First-principles data

Al₆Ga₂Fe, (10-10) film, approximately 12 Å thick, indexed in the unit cell of the ordered structure / DFT-r2SCAN / mean density of states in a window of roughly ±0.2 eV centred on EF 0.302 states/eV per atom / spin polarization P close to the Fermi level 4.39 % / largest single-site spin moment (m_max) 1.294 μ_B